anatase hafnia, (001) surface plane, 10.6 Å film
functional: PW91
remark: doubtful: it includes the strain energy of another functional's geometry
surface energy: 1.3 J/m2

YCo2Ge2 (I4/mmm), (100) surface, 5.9 Å film
functional: r2SCAN+rVV10
remark: doubtful: it includes the strain energy of another functional's geometry
surface energy: 2.2 J/m2

tetragonal scheelite BVO, (001) surface plane, 8.7 Å film
functional: PBEsol
surface energy: 0.5 J/m2

B19 TiPt (Pmma), (100) surface plane, 11.6 Å film
functional: WC
remark: doubtful: it includes the strain energy of another functional's geometry
surface energy: 2.1 J/m2

titania (Pnma), (001) surface plane, 9.0 Å film
functional: Buckingham (force field)
surface energy: 0.7 J/m2
expt.: TiO2 (rutile, P42/mnm): mean surface energy = 2.2 J/m² (calorimetry)

K2PtC2 (P-3m1), (11-20) surface plane, 5.1 Å film
functional: LDA
remark: doubtful: it includes the strain energy of another functional's geometry
surface energy: 0.4 J/m2

monoclinic ZrO2 (P21/c), (001) surface, 5.3 Å film
functional: SevenNet-0 (machine-learned potential)
remark: doubtful: the cells may differ in a second way, such as a distortion that only some of them made, so their differences needn't come from the stated change
surface energy: 1.0 J/m2
expt.: ZrO2 (monoclinic, P21/c): mean surface energy = 3.4 J/m² (surface enthalpy, anhydrous surface, averaged over facets, calorimetry on nanoparticles)

SrScSi4 (I-4m2), (100) surface plane, 6.3 Å film
functional: LDA
remark: doubtful: it includes the strain energy of another functional's geometry
surface energy: 1.0 J/m2

rutile stannic oxide (P4_2/mnm), (001) surface plane, 9.7 Å film
functional: PBE
surface energy: 1.8 J/m2

fcc ruthenium metal, (001) surface plane, 20.7 Å film
functional: EAM (force field)
surface energy: 2.9 J/m2

ordered InP0.5As0.5 (R3m), (11-20) surface plane, 4.2 Å film
functional: PBEsol+D3
remark: doubtful: it includes the strain energy of another functional's geometry
surface energy: 0.6 J/m2

AlCu (C2/m), (100) surface plane, 3.8 Å film
functional: EAM (force field)
surface energy: 1.4 J/m2